DFT results

Task: estimate the r2SCAN+rVV10 result for orthorhombic CoSCl [Pmmn].
Answer: electron mass within layers 0.38 m_e, electron density of states mass 1.4 m_e, effective density of conduction states at 300 K 4.3e+19 per cm³, distance to the next conduction band 0.05 eV, hole mass 0.28 m_e and hole mass within layers 0.19 m_e

Q: What does r2SCAN+U+rVV10 give for triclinic VLiI4 [P-1]?
A: The electron mass within layers is 4.1 m_e, the electron density of states mass is 3.5 m_e, the effective density of conduction states at 300 K is 1.6e+20 per cm³, the distance to the next conduction band of its spin is 0.89 eV, the distance to the conduction bottom of the other spin is 1.39 eV and the hole mass is 1.3 m_e.

Task: estimate the r2SCAN+rVV10 result for monoclinic TaHg3Se2F6 [C2/m].
Answer: electron mass within layers 1.3 m_e, electron density of states mass 2.4 m_e, effective density of conduction states at 300 K 9.4e+19 per cm³, distance to the next conduction band of its spin 0.73 eV, hole mass 1.9 m_e and hole mass within layers 1.5 m_e

Q: What does r2SCAN+rVV10 give for PtGeSe4 [C2/m]?
A: The electron mass within layers is 0.62 m_e, the electron density of states mass is 2.4 m_e, the effective density of conduction states at 300 K is 9.4e+19 per cm³, the distance to the next conduction band is 0.58 eV, the hole mass is 0.48 m_e and the hole mass within layers is 1.4 m_e.

Task: estimate the r2SCAN+rVV10 result for monoclinic Cd3AgCl8 [C2/m].
Answer: electron mass within layers 2.2 m_e, electron density of states mass 1.7 m_e, effective density of conduction states at 300 K 5.4e+19 per cm³, distance to the next conduction band of its spin 3.38 eV, hole mass 2.1 m_e and hole mass within layers 1.9 m_e

Task: estimate the r2SCAN+rVV10 result for LiHgCl3 [Cmc21].
Answer: electron mass within layers 0.46 m_e, electron density of states mass 0.51 m_e, effective density of conduction states at 300 K 9.1e+18 per cm³, distance to the next conduction band 1.31 eV, hole mass 3.0 m_e and hole mass within layers 2.4 m_e

Q: What does r2SCAN+U+rVV10 give for monoclinic VPu2Cl8 [C2/m]?
A: The electron mass within layers is 18 m_e, the electron density of states mass is 16 m_e, the effective density of conduction states at 300 K is 1.7e+21 per cm³, the distance to the next conduction band of its spin is 0.00 eV, the distance to the conduction bottom of the other spin is 1.70 eV and the hole mass is 8.3 m_e.

Q: What does r2SCAN+rVV10 give for monoclinic SnPt2S6 [C2/m]?
A: The electron mass within layers is 0.64 m_e, the electron density of states mass is 1.2 m_e, the effective density of conduction states at 300 K is 3.4e+19 per cm³, the distance to the next conduction band is 0.24 eV, the hole mass is 1.3 m_e and the hole mass within layers is 2.4 m_e.